First-principles data

compound & system & theory & remark & result \\
\hline
reaction Ru(Me-amd)2(CO)2* → Ru(CH3NC(CH3)NCH2)(Me-amd)(CO)2* + H* on Ru(10-15) precovered with 5.9 O per nm² & 1.69 nm² cell, Me-amd: N,N'-dimethylacetamidinate & rev-vdW-DF2 & the layer rearranges into a higher form than its reference, and a lower one may exist; the search may have missed a lower arrangement of the layer & C-H distance in the transition state (breaking bond) 1.51 Å; magnitude of the transition state's imaginary frequency (rigid slab) 890 cm-1; net Bader charge on the adsorbate in the transition state -0.56 e; zero-point correction to the forward barrier -0.19 eV \\
surface reaction CH$_2$CH(O)CCH_ads → CHCCH(CH)O_ads + H_ads on single-crystal Ir(100) & - & rev-vdW-DF2 & - & C-H distance in the transition state (breaking bond) 1.52 Å; magnitude of the transition state's imaginary frequency (rigid slab) 789 cm-1; net Bader charge on the adsorbate in the transition state -0.90 e; zero-point correction to the forward barrier -0.16 eV \\
tmeda(ads) → CH$_3$N(CH$_3$)CH$_2$CHN(CH$_3$)CH$_3$(ads) + H(ads) on the Co/Si-terminated CoSi$_2$(110) surface & tmeda: tetramethylethylenediamine & rev-vdW-DF2 & - & C-H distance in the transition state (breaking bond) 1.65 Å; magnitude of the transition state's imaginary frequency (rigid slab) 835 cm-1; net Bader charge on the adsorbate in the transition state -0.07 e; zero-point correction to the forward barrier -0.21 eV \\
CH$_3$NCH* → CH$_2$NCH* + H* elementary reaction on Si-terminated IrSi ((011) facet, axes b < a < c) with an Si precoverage of 7.6 per nm² & A = 1.57 nm² & rev-vdW-DF2 & the surface itself rearranges & C-H distance in the transition state (breaking bond) 1.54 Å; magnitude of the transition state's imaginary frequency (rigid slab) 1049 cm-1; net Bader charge on the adsorbate in the transition state -1.87 e; zero-point correction to the forward barrier -0.15 eV \\
dissociation of adsorbed CH$_3$CHCHC into adsorbed CH$_2$CHCHC and H on Mo/Si-terminated tetragonal MoSi$_2$(110) & - & rev-vdW-DF2 & - & C-H distance in the transition state (breaking bond) 1.63 Å; magnitude of the transition state's imaginary frequency (rigid slab) 846 cm-1; net Bader charge on the adsorbate in the transition state -2.11 e; zero-point correction to the forward barrier -0.16 eV \\
CCHCH$_2$CHCCHCH$_2$CO* + O* -> CCHCH$_2$CHCCHCHCO* + OH* on Pt (111) & - & rev-vdW-DF2 & - & C-H distance in the transition state (breaking bond) 1.38 Å; H-O distance in the transition state (forming bond) 1.25 Å; magnitude of the transition state's imaginary frequency (rigid slab) 1370 cm-1; net Bader charge on the adsorbate in the transition state -0.78 e; zero-point correction to the forward barrier -0.17 eV \\
reaction Ni(CH2CHCH2)(Cp)* → Ni(cyclo[CCHCHCHCH])(CH2CHCH2)* + H* on Ni-terminated δ-Ni2Si(100) (axes b < a < c) precovered with 4.8 I per nm² & A = 1.05 nm² & rev-vdW-DF2 & the layer rearranges into a higher form than its reference, and a lower one may exist & C-H distance in the transition state (breaking bond) 1.60 Å; magnitude of the transition state's imaginary frequency (rigid slab) 880 cm-1; net Bader charge on the adsorbate in the transition state -0.77 e; zero-point correction to the forward barrier -0.21 eV \\
HCO(ads) → CO(ads) + H(ads) on RuAl(110) with mixed Al/Ru termination & - & rev-vdW-DF2 & - & C-H distance in the transition state (breaking bond) 1.30 Å; magnitude of the transition state's imaginary frequency (rigid slab) 233 cm-1; net Bader charge on the adsorbate in the transition state -0.82 e; zero-point correction to the forward barrier -0.12 eV \\
*HCOOH → *COOH + *H on CH$_2$CHCH$_2$*-precovered Rh(211), 2.8 CH$_2$CHCH$_2$* nm⁻² & A = 1.07 nm² & rev-vdW-DF2 & the layer rearranges into a higher form than its reference, and a lower one may exist & C-H distance in the transition state (breaking bond) 1.43 Å; magnitude of the transition state's imaginary frequency (rigid slab) 440 cm-1; net Bader charge on the adsorbate in the transition state -0.35 e; zero-point correction to the forward barrier -0.10 eV \\
the reaction CH3CCH* → CH2CCH* + H* on Al/Cu-terminated η2-CuAl(001) (axes b < c < a) & - & rev-vdW-DF2 & the barrier may be too low, as DFT didn't follow the whole path & C-H distance in the transition state (breaking bond) 2.02 Å; magnitude of the transition state's imaginary frequency (rigid slab) 235 cm-1; net Bader charge on the adsorbate in the transition state -1.93 e; zero-point correction to the forward barrier -0.17 eV \\
reaction Hf(MeCp)* → Hf(cyclo[C(CH2)CHCHCHCH])* + H* on Hf/N-terminated HfN(100) & - & rev-vdW-DF2 & the barrier may be too low, as DFT didn't follow the whole path & C-H distance in the transition state (breaking bond) 1.44 Å; magnitude of the transition state's imaginary frequency (rigid slab) 950 cm-1; net Bader charge on the adsorbate in the transition state 0.13 e; zero-point correction to the forward barrier -0.16 eV \\
the reaction HCOOH* → COOH* + H* on Mo(321) precovered with 7.2 Cl per nm² & 1.11 nm² cell & rev-vdW-DF2 & the barrier may be too high, as the path starts above the reactants' lowest state & C-H distance in the transition state (breaking bond) 1.29 Å; magnitude of the transition state's imaginary frequency (rigid slab) 80 cm-1; net Bader charge on the adsorbate in the transition state -0.71 e; zero-point correction to the forward barrier -0.07 eV \\
cleavage of CH$_3$CH$_2$CH$_3$* into CH$_3$CH$_2$CH$_2$* + H* on a D0₂₃ ZrAl$_3$(110) slab terminated by Al & - & rev-vdW-DF2 & - & C-H distance in the transition state (breaking bond) 1.57 Å; magnitude of the transition state's imaginary frequency (rigid slab) 1193 cm-1; net Bader charge on the adsorbate in the transition state -0.91 e; zero-point correction to the forward barrier -0.17 eV \\
CH$_4$* dissociation to CH$_3$* + H* on the Al/Rh termination of RhAl(110), CH$_3$-precovered at 7.9 nm⁻² & A = 1.01 nm² & rev-vdW-DF2 & - & C-H distance in the transition state (breaking bond) 1.56 Å; magnitude of the transition state's imaginary frequency (rigid slab) 949 cm-1; net Bader charge on the adsorbate in the transition state -0.12 e; zero-point correction to the forward barrier -0.10 eV \\
the reaction CH2CHCCH* → CH2CHCC* + H* on Al-terminated Ni2Al3(10-11) & - & rev-vdW-DF2 & - & C-H distance in the transition state (breaking bond) 1.95 Å; magnitude of the transition state's imaginary frequency (rigid slab) 638 cm-1; net Bader charge on the adsorbate in the transition state -3.36 e; zero-point correction to the forward barrier -0.16 eV \\